- the reaction Ir(C2H4)2(acac)* → Ir(C2H4)2* + acac* on Ir(111) precovered with 15.5 Zn per nm², 1.61 nm² cell, acac: acetylacetonate: RPBE//rev-vdW-DF2 (remark: the barrier may be far too high, as the path may not begin at the reactant's lowest pose; the saddle is mainly another motion than the bond's breaking; the reactant is unbound in this method, so this means little) activation energy from the adsorbed reactant 1.79 eV
- reaction Rh(C2H4)2(acac)* → Rh(C2H4)(acac)* + C2H4* on Rh(211) precovered with 5.6 CH3 per nm², 1.78 nm² cell, acac: acetylacetonate: RPBE//rev-vdW-DF2 (remark: DFT didn't follow the whole path; the reactant is unbound in this method, so this means little) activation energy from the adsorbed reactant 0.45 eV
- reaction N2H4* → 2 NH2* on Ru(10-15) precovered with 1.8 PhEt per nm², 1.69 nm² cell, PhEt: ethylbenzene: RPBE//rev-vdW-DF2 activation energy from the adsorbed reactant 0.63 eV, Ea,rev (from separately adsorbed products) 3.12 eV